Calculated properties

Task: estimate the PBE result for a Hf-for-Ba substitution in barium nitride Ba3N (P63/mcm) (1 in every 18 substituted).
Answer: c-axis length 6.913 angstrom, mean distance between the dopant and its 2 nearest neighbours 1.976 angstrom and relative change in volume per atom -4.293 %

Q: What does PBEsol give for the hafnium zirconium tungsten oxide HfZr2WO8 (P-4m2) (remark: doubtful)?
A: The c-axis length is 10.04 angstrom.

Q: What does PBEsol give for an As-for-Se substitution in iron monoselenide (FeSe) (P63/mmc) (25% As substitution)?
A: The c-axis length is 4.867 angstrom.

Q: What does PBE give for the sodium copper oxide NaCu4O4 (P-3m1) (remark: doubtful)?
A: The c-axis length is 13.08 angstrom.

Q: What does PBE give for a Cd-for-Tl substitution in thallium palladium chloride Tl2PdCl4 (P4/mmm) (1 in every 8 substituted)?
A: The c-axis length is 4.291 angstrom, the mean distance between the dopant and its 8 nearest neighbours is 2.974 angstrom and the relative change in volume per atom is -2.731 %.

Q: What does PBEsol give for Ga substituting for Si (site 2 of 4) in NbSiC2 (P3m1) (25% Ga) (remark: doubtful)?
A: The c-axis length is 21.86 angstrom, the mean distance between the dopant and its 4 nearest neighbours is 2.015 angstrom and the relative change in volume per atom is 2.430 %.

Task: estimate the PBE result for an In-for-Ge substitution (4-fold site) in barium zirconium aluminum germanide BaZrAl4Ge4 (P2/m) (25% In substitution) (remark: doubtful).
Answer: c-axis length 7.449 angstrom

Task: estimate the PBEsol result for a F-for-O substitution in rutile-type zirconium(IV) oxide (biaxial ε∥ = +1% on (001), 25% F) (remark: doubtful).
Answer: c-axis length 3.267 angstrom